First-principles data

half-Heusler VRuSb
functional: r²SCAN
number of electrons in occupied 3d states per V atom: 3.8
DOS-weighted average of E − E_VBM over occupied V 3d states: -1.45 eV
number of electrons in occupied 4d states per Ru atom: 7.6
DOS-weighted average of E − E_VBM over occupied Ru 4d states: -2.48 eV
number of electrons in occupied 5s states per Sb atom: 1.5
DOS-weighted average of E − E_VBM over occupied Sb 5s states: -10.05 eV